Computed values

(0001) surface of β-Si3N4 with OH and NH coverages of 6.0 and 6.0 nm⁻², ordered monolayer of the silanetriol C7H10O3Si (O-H* + R-Si(OH)3 → O-Si(OH)2R* + H2O, R = benzyl), 4 molecules per nm², 2 per cell
functional: rev-vdW-DF2
remark: this kind of calculation missed its lab check; such tilts were far too large; the silanes aren't cross-linked
average tail tilt angle from the surface normal: 29 °

adsorbate-free Ru(0001) surface, ordered monolayer of the phosphonic acid C6H2F5O3P (R-PO(OH)2 → RPO3H* + ½ H2, R = pentafluorophenyl), 3.17 molecules per nm², 2 per cell
functional: rev-vdW-DF2
remark: this kind of calculation missed its lab check; such tilts were far too large
average tail tilt angle from the surface normal: 3.5 °

bare GaN(10-10), ordered monolayer of the phosphonic acid C11H25O3P (R-PO(OH)2 → RPO3H* + H*, R = undecyl, H* on a surface anion), 4.06 molecules per nm², 2 per cell
functional: rev-vdW-DF2
remark: this kind of calculation missed its lab check; such tilts were far too large; protons moved, so the layer isn't quite the equation's product
average tail tilt angle from the surface normal: 43 °

bare Al(111), ordered monolayer of the phosphonic acid C8H19O3P (R-PO(OH)2 → RPO3* + H2, R = octyl), 4.15 molecules per nm², 2 per cell
functional: rev-vdW-DF2
remark: this kind of calculation missed its lab check; such tilts were far too large
average tail tilt angle from the surface normal: 43 °